formula, system, functional, remark, result
gaseous TiCl3(OEt), name: trichloro(ethoxo)titanium, ωB97M-V//ωB97X-D3(BJ), not checked against measurements; the ion is at best metastable, AIE 10.36 eV
gaseous AlH(iBu), name: hydrido(isobutyl)aluminium, PBE0-D3(BJ)//ωB97X-D3(BJ), -, AIE 6.17 eV
gaseous Mn(OH)(CO)3, name: tricarbonyl(hydroxo)manganese, PBE0-D3(BJ)//ωB97X-D3(BJ), not checked against measurements, AIE 7.25 eV
gaseous BEt, name: ethylboron, CCSD(T)//ωB97X-D3(BJ), not checked against measurements, adiabatic ionization energy (rearranged cation) 8.63 eV
gaseous MoI5, name: molybdenum pentaiodide, B2GP-PLYP-D3(BJ)//ωB97X-D3(BJ), not checked against measurements; a ground state's spin is unsure, adiabatic ionization energy (rearranged cation) 7.95 eV
gaseous CHF2OCH2, -, ωB97M-V//ωB97X-D3(BJ), not checked against measurements, AIE 7.69 eV
gaseous SiF3, name: silicon trifluoride, ωB97M-V//ωB97X-D3(BJ), -, AIE 9.00 eV; AEA 2.54 eV
gaseous TiCl4(PH3), name: tetrachloro(phosphine)titanium, B2GP-PLYP-D3(BJ)//ωB97X-D3(BJ), not checked against measurements; DFT may falsely share the charge between the ion's pieces, adiabatic ionization energy (cation is a weakly bound complex of fragments) 9.30 eV
gaseous C5Me5, name: pentamethylcyclopentadienyl radical, ωB97M-V//ωB97X-D3(BJ), -, AIE 6.84 eV; AEA 1.26 eV
gaseous As4, name: tetraarsenic, r2SCAN-D4//ωB97X-D3(BJ), -, AIE 8.37 eV
gaseous TiO, name: titanium monoxide, ωB97M-V//ωB97X-D3(BJ), -, AIE 6.77 eV
gaseous V(O)H2, name: dihydridooxovanadium, ωB97M-V//ωB97X-D3(BJ), not checked against measurements, adiabatic ionization energy (rearranged cation) 7.34 eV; vertical electron affinity EA_v 1.17 eV; AEA 2.05 eV; VDE of the anion 2.31 eV
gaseous Zn(OMe), name: methoxozinc, ωB97M-V//ωB97X-D3(BJ), not checked against measurements; the ion is at best metastable, AIE 8.41 eV
gaseous PMe2(iPr), name: isopropyldimethylphosphine, ωB97M-V//ωB97X-D3(BJ), not checked against measurements, AIE 7.64 eV
gaseous GeH3Br, name: bromogermane, PBE0-D3(BJ)//ωB97X-D3(BJ), not checked against measurements, AIE 10.17 eV; AEA 0.45 eV; VDE of the anion 2.20 eV
gaseous GeH2(NEt2), name: (diethylamido)dihydridogermanium, ωB97M-V//ωB97X-D3(BJ), not checked against measurements, AIE 6.30 eV